BaZrO3 (I4/mcm) | r²SCAN for the defects, against the other code's G0W0 band edges | p-type doping limit above the G0W0 VBM 1.22 eV | depth of the n-type pinning level below the G₀W₀ quasiparticle CBM -0.50 eV
Al2LuO6Sc (P2_1/m, No. 11) | r²SCAN for the defects, against the other code's G0W0 band edges | p-type doping limit above the G0W0 VBM 1.44 eV | depth of the n-type pinning level below the G₀W₀ quasiparticle CBM 1.89 eV
RbBiO2 (C2/c) | r²SCAN for the defects, against the other code's G0W0 band edges | p-type doping limit above the G0W0 VBM 0.97 eV
CO3Pt (P2_1/m, No. 11) | r²SCAN+rVV10 for the defects, against the other code's G0W0 band edges | p-type doping limit above the G0W0 VBM -0.93 eV | depth of the n-type pinning level below the G₀W₀ quasiparticle CBM 0.91 eV
Ac2GaAlO6 (Fm-3m) | r²SCAN for the defects, against the other code's G0W0 band edges | p-type doping limit above the G0W0 VBM 1.55 eV | depth of the n-type pinning level below the G₀W₀ quasiparticle CBM 1.35 eV
CaIn2P2 (R-3m, No. 166) | r²SCAN for the defects, against the other code's G0W0 band edges | p-type doping limit above the G0W0 VBM -0.79 eV | depth of the n-type pinning level below the G₀W₀ quasiparticle CBM -0.22 eV
B12MgSi2 (Cmc2_1, No. 36) | r²SCAN for the defects, against the other code's G0W0 band edges | p-type doping limit above the G0W0 VBM 1.00 eV | depth of the n-type pinning level below the G₀W₀ quasiparticle CBM 1.06 eV